Calculated properties

CuAu-ordered Ga2PAs, -2% biaxial strain in the (001) plane / PET-OMAD-S (machine-learned potential) / E_strain 6.082 meV atom⁻¹ / avg. in-plane stress (+ = tension) -2.355 GPa